Calculated properties

r2SCAN+rVV10 predicts that Ag2In2TeS3 [C2, monoclinic] has a shear modulus of elasticity of 13.3 GPa, an E-modulus of 37.0 GPa, a negative ratio of transverse to axial strain of 0.39, a calculated density of 5.29 g/cm³, a B of 54.9 GPa and a universal anisotropy index A^U of 1.1.